Calculated properties

aqueous [WO2(H2SiO4)(H3SiO4)(OH)(H2O)]²⁻, octahedral, singlet, ligand bound by 2 O, protonated at O ×5; ligand, in any protonation state: silicate
functional: B3LYP-D4/C-PCM with 12 explicit outer waters
W–O(ligand) distance (mean): 1.987 angstrom
⟨r(W–O_oxo)⟩: 1.757 angstrom
average W–OH bond length: 2.021 angstrom
average W–OH₂ bond length: 2.354 angstrom
H-bond count with outer waters (solute as donor): 4
number of H-bonds accepted from outer-shell waters: 10